Simulation summary

* CoNiAlSi2 (P2/m), SL with (m, n) = (1, 1): DFT (r2SCAN) atomic volume 12.3 Å³/atom
* VZnGa2 (I-4m2): MS2 (remark: doubtful: it includes the strain energy of another functional's geometry) formation enthalpy -0.19 eV/atom
* Sc4As2BiSb (R-3m), 2 + 2 superlattice: DFT-PBEsol calculated band-gap energy 0.00 eV
* Ti6ZnSn (P4/mmm), 2 + 2 superlattice: DFT-PBEsol atomic volume 16.4 Å³/atom